DFT results

scalar-relativistic r²SCAN gives an isolated system of one neutral argon atom and one neutral germanium atom (lowest-energy state found, separate α and β spatial orbitals) a net number of unpaired spins (1.8 Å apart) of 2, a net number of unpaired spins (2 Å apart) of 2, a net number of unpaired spins (2.2 Å apart) of 2, a net number of unpaired spins (2.4 Å apart) of 2, a net number of unpaired spins (2.6 Å apart) of 2 and a net number of unpaired spins (2.8 Å apart) of 2. scalar-relativistic r²SCAN gives an isolated system of one neutral iron atom and one neutral hafnium atom (lowest-energy state found, separate α and β spatial orbitals) (remark: spin-contaminated, so the true ground state's may differ) a net number of unpaired spins (0.3 Å apart) of 0.00, a net number of unpaired spins (0.8 Å apart) of 0.00, a net number of unpaired spins (1.1 Å apart) of 0.00, a net number of unpaired spins (1.2 Å apart) of 0.00 and a net number of unpaired spins (1.3 Å apart) of 0.00. scalar-relativistic r²SCAN predicts that an isolated pair of neutral Be and P atoms (lowest electronic state found, spin-unrestricted) has a net number of unpaired spins (0.07 Å apart) of 1, a net number of unpaired spins (0.1 Å apart) of 1, a net number of unpaired spins (0.125 Å apart) of 1, a net number of unpaired spins (0.15 Å apart) of 1, a net number of unpaired spins (0.2 Å apart) of 1 and a net number of unpaired spins (0.25 Å apart) of 1. scalar-relativistic LDA predicts that an isolated system of one neutral aluminum atom and one neutral barium atom (lowest-energy state found, separate α and β spatial orbitals) (remark: unlike r2SCAN's) has a net number of unpaired spins (0.8 Å apart) of 3, a net number of unpaired spins (0.9 Å apart) of 3 and a net number of unpaired spins (1 Å apart) of 3. scalar-relativistic Hartree-Fock gives an isolated system of one neutral calcium atom and one neutral germanium atom (lowest-energy state found, separate α and β spatial orbitals) (remark: unlike r2SCAN's) a net number of unpaired spins (0.25 Å apart) of 4, a net number of unpaired spins (0.9 Å apart) of 4 and a net number of unpaired spins (1.8 Å apart) of 2. scalar-relativistic MP2 gives an isolated system of one neutral oxygen atom and one neutral ruthenium atom (lowest-energy state found, separate α and β spatial orbitals) (remark: unlike r2SCAN's) a net number of unpaired spins (0.6 Å apart) of 0.00, a net number of unpaired spins (1.3 Å apart) of 0.00, a net number of unpaired spins (1.4 Å apart) of 0.00 and a net number of unpaired spins (1.5 Å apart) of 0.00. scalar-relativistic r²SCAN gives an isolated system of one neutral boron atom and one neutral bismuth atom (lowest-energy state found, separate α and β spatial orbitals) (remark: spin-contaminated, so the true ground state's may differ) a net number of unpaired spins (0.2 Å apart) of 0.00. scalar-relativistic r²SCAN predicts that an isolated system of one neutral copper atom and one neutral platinum atom (lowest-energy state found, separate α and β spatial orbitals) has a net number of unpaired spins (1.4 Å apart) of 1, a net number of unpaired spins (1.5 Å apart) of 1, a net number of unpaired spins (1.6 Å apart) of 1, a net number of unpaired spins (1.8 Å apart) of 1, a net number of unpaired spins (2 Å apart) of 1 and a net number of unpaired spins (2.2 Å apart) of 1. scalar-relativistic r²SCAN gives an isolated system of one neutral sodium atom and one neutral lanthanum atom (lowest-energy state found, separate α and β spatial orbitals) (remark: spin-contaminated, so the true ground state's may differ) a net number of unpaired spins (1.2 Å apart) of 2, a net number of unpaired spins (1.4 Å apart) of 2, a net number of unpaired spins (1.5 Å apart) of 2, a net number of unpaired spins (1.6 Å apart) of 2, a net number of unpaired spins (2.4 Å apart) of 2 and a net number of unpaired spins (2.6 Å apart) of 2. scalar-relativistic LDA gives an isolated system of one neutral magnesium atom and one neutral nickel atom (lowest-energy state found, separate α and β spatial orbitals) (remark: unlike r2SCAN's) a net number of unpaired spins (0.9 Å apart) of 0.00, a net number of unpaired spins (1.8 Å apart) of 0.00, a net number of unpaired spins (2 Å apart) of 0.00 and a net number of unpaired spins (2.2 Å apart) of 0.00. scalar-relativistic CCSD(T) predicts that an isolated system of one neutral sodium atom and one neutral potassium atom (lowest-energy state found, separate α and β spatial orbitals) (remark: unlike r2SCAN's) has a net number of unpaired spins (0.7 Å apart) of 0.00. scalar-relativistic r²SCAN gives an isolated system of one neutral cesium atom and one neutral lanthanum atom (lowest-energy state found, separate α and β spatial orbitals) (remark: spin-contaminated, so the true ground state's may differ) a net number of unpaired spins (0.35 Å apart) of 0.00, a net number of unpaired spins (0.4 Å apart) of 0.00, a net number of unpaired spins (0.7 Å apart) of 0.00, a net number of unpaired spins (1.6 Å apart) of 0.00, a net number of unpaired spins (1.8 Å apart) of 0.00 and a net number of unpaired spins (2 Å apart) of 2. scalar-relativistic r²SCAN predicts that an isolated pair of neutral Pd and Pb atoms (lowest electronic state found, spin-unrestricted) has a net number of unpaired spins (1 Å apart) of 2, a net number of unpaired spins (1.1 Å apart) of 2, a net number of unpaired spins (1.2 Å apart) of 2, a net number of unpaired spins (1.3 Å apart) of 2, a net number of unpaired spins (1.4 Å apart) of 2 and a net number of unpaired spins (1.5 Å apart) of 2. scalar-relativistic PBE0 gives an isolated system of one neutral lithium atom and one neutral manganese atom (lowest-energy state found, separate α and β spatial orbitals) (remark: unlike r2SCAN's) a net number of unpaired spins (0.45 Å apart) of 2, a net number of unpaired spins (0.5 Å apart) of 2, a net number of unpaired spins (0.6 Å apart) of 2, a net number of unpaired spins (0.7 Å apart) of 2, a net number of unpaired spins (0.8 Å apart) of 2 and a net number of unpaired spins (0.9 Å apart) of 2. scalar-relativistic r²SCAN gives an isolated system of one neutral silicon atom and one neutral hafnium atom (lowest-energy state found, separate α and β spatial orbitals) a net number of unpaired spins (0.25 Å apart) of 2, a net number of unpaired spins (0.3 Å apart) of 2, a net number of unpaired spins (0.35 Å apart) of 2, a net number of unpaired spins (0.4 Å apart) of 2, a net number of unpaired spins (0.45 Å apart) of 2 and a net number of unpaired spins (0.5 Å apart) of 4. scalar-relativistic Hartree-Fock predicts that an isolated system of one neutral boron atom and one neutral zirconium atom (lowest-energy state found, separate α and β spatial orbitals) (remark: unlike r2SCAN's) has a net number of unpaired spins (1.8 Å apart) of 5. scalar-relativistic r²SCAN predicts that an isolated pair of neutral Tc and I atoms (lowest electronic state found, spin-unrestricted) has a net number of unpaired spins (1.4 Å apart) of 0.00, a net number of unpaired spins (1.5 Å apart) of 2, a net number of unpaired spins (1.6 Å apart) of 2, a net number of unpaired spins (1.8 Å apart) of 4, a net number of unpaired spins (2 Å apart) of 4 and a net number of unpaired spins (2.2 Å apart) of 4. scalar-relativistic r²SCAN predicts that an isolated system of one neutral lithium atom and one neutral barium atom (lowest-energy state found, separate α and β spatial orbitals) has a net number of unpaired spins (1.4 Å apart) of 3, a net number of unpaired spins (1.5 Å apart) of 3, a net number of unpaired spins (1.6 Å apart) of 3, a net number of unpaired spins (1.8 Å apart) of 3, a net number of unpaired spins (2 Å apart) of 3 and a net number of unpaired spins (2.2 Å apart) of 3. scalar-relativistic r²SCAN predicts that an isolated pair of neutral C and Tc atoms (lowest electronic state found, spin-unrestricted) (remark: spin-contaminated, so the true ground state's may differ) has a net number of unpaired spins (1.2 Å apart) of 1. scalar-relativistic r²SCAN predicts that an isolated system of one neutral silicon atom and one neutral vanadium atom (lowest-energy state found, separate α and β spatial orbitals) (remark: spin-contaminated, so the true ground state's may differ) has a net number of unpaired spins (0.8 Å apart) of 3, a net number of unpaired spins (1.8 Å apart) of 3 and a net number of unpaired spins (2 Å apart) of 3. scalar-relativistic CCSD(T) predicts that an isolated pair of neutral Li and Ca atoms (lowest electronic state found, spin-unrestricted) (remark: unlike r2SCAN's) has a net number of unpaired spins (1.6 Å apart) of 1. scalar-relativistic r²SCAN predicts that an isolated system of one neutral aluminum atom and one neutral zinc atom (lowest-energy state found, separate α and β spatial orbitals) has a net number of unpaired spins (2 Å apart) of 1, a net number of unpaired spins (2.2 Å apart) of 1 and a net number of unpaired spins (2.4 Å apart) of 1. scalar-relativistic r²SCAN predicts that an isolated system of one neutral boron atom and one neutral tin atom (lowest-energy state found, separate α and β spatial orbitals) has a net number of unpaired spins (0.125 Å apart) of 1, a net number of unpaired spins (0.15 Å apart) of 1, a net number of unpaired spins (0.2 Å apart) of 1, a net number of unpaired spins (0.25 Å apart) of 1, a net number of unpaired spins (0.3 Å apart) of 1 and a net number of unpaired spins (0.35 Å apart) of 1. scalar-relativistic r²SCAN predicts that an isolated system of one neutral tungsten atom and one neutral mercury atom (lowest-energy state found, separate α and β spatial orbitals) has a net number of unpaired spins (1.1 Å apart) of 4, a net number of unpaired spins (1.2 Å apart) of 4, a net number of unpaired spins (1.3 Å apart) of 4, a net number of unpaired spins (1.4 Å apart) of 4, a net number of unpaired spins (1.5 Å apart) of 4 and a net number of unpaired spins (1.6 Å apart) of 4.